| formula | system | method | remark | result |
|---|---|---|---|---|
| clean a-InGaZnO4 slab | Cl atom (bonded to Al, and to In of the surface) of intact adsorbed AlCl3, at a coverage of 0.86/nm² | r2SCAN ΔSCF on r2SCAN+rVV10 geometries | its lab check passed, but had no case like this; one small patch, and a learned potential made the glass | Cl 2p3/2 core-level binding energy (CLBE, from the surface's pre-adsorption vacuum level, aligned to one measured peak) 204.76 eV |
| P segregated at the Σ7 (21-30)[0001] symmetric tilt grain boundary in hcp Ru | A = 0.61 nm² per solute | RPBE | only its sign in r2SCAN was checked against measurements; the host has moments that may be an artifact | change in ideal work of separation per segregant atom, Rice-Wang thermodynamic model, segregant remaining at its as-fractured site (negative if embrittling) -1.03 eV |